Simulation summary

* tetragonal Ni2PdPtGe2 (P4mm, No. 99): r²SCAN plasma energy 3.48 eV, root-mean-square Fermi velocity 6.14 ×10⁵ m/s, electrical resistivity times electron MFP 26.2 ×10⁻¹⁶ Ω m², smallest principal plasma frequency 3.13 eV, ω_p,max 3.64 eV, resistivity–mean free path product along the best axis 23.8 ×10⁻¹⁶ Ω m²
* orthorhombic NiPd3Sb2 (Ibam, No. 72): r²SCAN interband part of Im ε(ω) at a photon energy of 0.5 eV 47, interband part of Im ε(ω) at a photon energy of 0.75 eV 43, interband part of Im ε(ω) at a photon energy of 1 eV 37, interband part of Im ε(ω) at a photon energy of 1.25 eV 22, interband part of Im ε(ω) at a photon energy of 1.5 eV 17, interband part of Im ε(ω) at a photon energy of 2 eV 12
* cubic Ba2PuZrO6 (Fm-3m, No. 225): r²SCAN+U size of the spin moment per plutonium atom with spin-orbit interaction included 3.37 Bohr magnetons
* orthorhombic BaSrMgAsP (Cmc21, No. 36): r²SCAN+rVV10 P 3p electron count per atom (filled states) 5.0, occupied P 3p band center relative to the valence band maximum -1.28 eV
* rhombohedral LuPt2Cu3 (R3m, No. 160): r²SCAN real part ε_1 of the complex permittivity for 633 nm light -5.3, Im(ε) at 633 nm 24
* Ba2SiSe4 (P21/c): HSE computed bandgap energy 3.14 eV
* Ac2O2Te (I4/mmm): r²SCAN valence-band hole effective mass within the ab plane 0.45 m₀, m*_h,∥c 3.0 m₀
* monoclinic SrZnSi (C2/m, No. 12): r²SCAN electric field gradient V_zz at Sr 3.95 ×10²¹ V/m², η of the EFG at Sr 0.10, Sr quadrupolar coupling magnitude 29.1 MHz, highest ν_NQR(Sr) 4.85 MHz, electric field gradient V_zz at Zn -2.17 ×10²¹ V/m², η of the EFG at Zn 0.66
* triclinic TeSeF (P-1, No. 2): r²SCAN+rVV10 elastic constant C11 84.0 GPa, elastic constant C12 21.9 GPa, elastic constant C13 11.3 GPa, elastic constant C22 39.0 GPa, elastic constant C23 11.5 GPa, elastic constant C33 58.7 GPa
* monoclinic Y5Sc4Mg (P2/m, No. 10): r²SCAN mean Y Bader volume 26.1 Å3, mean Sc Bader volume 31.7 Å3, mean Mg Bader volume 30.7 Å3
* rhombohedral ScGaTe2 (R-3m, No. 166): HSE computed bandgap energy 0.00 eV
* cubic TiTaNbRh (F-43m, No. 216): r²SCAN unscreened Drude ħω_p 4.64 eV, energy of the lowest plasmon mode 10.65 eV, Q_LSP (−ε′/ε″) at 633 nm 0.21, opaque-surface solar absorptance α_sol 32 %, visible transmittance T_vis at a film thickness of 10 nm 11 %, mean imaginary part of the interband dielectric function from 800 to 2500 nm 66
* GaAlF6 (R-3): r²SCAN Ga 4s electron count per atom (filled states) 0.4, occupied Ga 4s band center relative to the valence band maximum -5.54 eV, Ga 4p electron count per atom (filled states) 0.6, occupied Ga 4p band center relative to the valence band maximum -3.32 eV, Al 3p electron count per atom (filled states) 0.5, occupied Al 3p band center relative to the valence band maximum -3.07 eV
* trigonal BaMnTcO6 (P312, No. 149): r²SCAN+U shifted to the HSE06 gap static refractive index n(0) 2.33, electronic part of the relative permittivity (ε_el) 5.42, real refractive index (589 nm) 2.60, Δn (long-wavelength limit) 0.190, double refraction for 589 nm light 0.357, photon energy hν at the 1 per micron onset of direct absorption 2.08 eV
* trigonal CsLiRhF6 (P312, No. 149): r²SCAN effective density of states in the valence band at 300 K 9e+20 cm⁻³, valence-band separation E_v1 − E_v2 within the VBM spin channel 0.01 eV, E_VBM − E_VBM(opposite spin) 0.28 eV
* tetragonal CaPd2Zn2 (I4/mmm, No. 139): r²SCAN interband part of Im ε(ω) at a photon energy of 0.5 eV 67, interband part of Im ε(ω) at a photon energy of 0.75 eV 68, interband part of Im ε(ω) at a photon energy of 1 eV 46, interband part of Im ε(ω) at a photon energy of 1.25 eV 31, interband part of Im ε(ω) at a photon energy of 1.5 eV 19, interband part of Im ε(ω) at a photon energy of 2 eV 11